| compound | symmetry | functional | remark | density of electronic states g(E) within roughly 0.2 eV on either side of the Fermi level [states/eV per atom] | largest local spin magnetic moment μ_spin [μB] |
|---|---|---|---|---|---|
| Y2MoO2 | I4/mmm | DFT-r2SCAN | not the ground state | 0.138 | 3.571 |